r2SCAN ΔSCF on r2SCAN+rVV10 geometries run on bare Si(100), with buckled dimers (p(2×2)), C atom (in C4H10N; bonded to 2 H, N and C; one of 2 alike) of reacted SiH3(NEt2) (split into SiH3 (on Si) and C4H10N (on Si)), coverage 0.85 per nm² (remark: not checked against measurements; other products may be lower) finished: core-level C 1s binding-energy shift (relative to C bonded to 2 H, N and C in gaseous SiH3(NEt2)) = -0.82 eV, initial-state part of the C 1s shift (relative to C bonded to 2 H, N and C in gaseous SiH3(NEt2)) = 0.81 eV, final-state (screening) part of the C 1s shift (relative to C bonded to 2 H, N and C in gaseous SiH3(NEt2)) = -1.63 eV